| formula | space group | theory | result |
|---|---|---|---|
| Be2SnSiAs4 | No. 82 | vdW-DF-cx | V/N 21 Å³/atom |
| LaRu2Si2N | No. 139 | BEEF-vdW | average DOS within approximately ±0.4 eV of the Fermi level 0.380 states/eV per atom |